{"compound": "α-cristobalite SiO2(101) with 4.9 single silanols per nm²", "system": "reaction O-GaMe2* + glycol → O-GaMe(OCH2CH2OH)* + CH4 (co-reactant's ligand exchange; following O-H* + GaMe3 → O-GaMe2* + CH4; the grafted Ga is bonded to one O and one OH of the surface), 1.63 nm² cell", "method": "r2SCAN+rVV10", "TS bond length of the new Ga-O bond [Å]": 2.00, "TS bond length of the new H-O bond [Å]": 1.24, "TS bond length of the new H-C bond [Å]": 1.36, "transition-state O-H bond length, shorter of the two bonds broken [Å]": 1.16, "transition-state O-H bond length, longer of the two bonds broken [Å]": 1.28, "saddle-point distance R(Ga···C) of the bond broken in the reaction [Å]": 2.12}